DFT results

* reaction Ni(CH3N(CH3)CH2CHN(CH3)CH3)Cl2* → NiCl2* + CH3N(CH3)CH2CHN(CH3)CH3* on Ni/Si-terminated NiSi(010) (axes b < a < c): r2SCAN+rVV10//rev-vdW-DF2 (remark: the same calculation in rev-vdW-DF2 missed its lab check; further bonds break past the saddle) activation barrier from the adsorbed reactant 0.17 eV
* process Hf(NH3)I(a) → Hf(NH2)(HI)(a) at the Hf/N-terminated HfN(100) surface: optB88-vdW//rev-vdW-DF2 (remark: the same calculation in rev-vdW-DF2 missed its lab check; probably too high; only an estimate, as no saddle converged; a reactant or product has no intact minimum) activation barrier from the adsorbed reactant 0.96 eV